Calculated properties

PBE+D3(BJ) run on In2SSe2 (space group P-3m1), +2% biaxial strain in the (0001) plane finished: average volume per atom = 25.1 Å3/atom
PBEsol run on ordered BaTi0.5Zr0.5O3 (space group P4/mmm), +2% uniaxial strain along [100] (remark: doubtful) finished: hole effective mass (harmonic mean over directions) = 1.286 m_e
revPBE run on NbZr2Mo3N6 (space group P3m1) (remark: doubtful: it includes the strain energy of another functional's geometry) finished: formation enthalpy = -0.82 eV/atom
PBEsol run on NbCo6Ge6 (space group P6/mmm) finished: theoretical density = 8.999 g/cc, ⟨dNN⟩ = 2.421 angstrom, cell parameter a = 4.954 angstrom, unit-cell parameter c = 7.659 angstrom, mean distance between the cobalt site and the 10 closest atoms = 2.460 angstrom